formula & space group & theory & cell volume per atom [Å^3/atom] \\
\hline
CsGdPo2 & R-3m & r2SCAN+rVV10 & 42.1 \\
Li$_2$BeI$_4$ & #121 & r2SCAN+rVV10 & 33.6 \\
TiMoF$_6$ & #12 & r2SCAN+U & 15.7 \\
RbTl$_2$I$_3$ & #139 & r2SCAN+rVV10 & 44.1 \\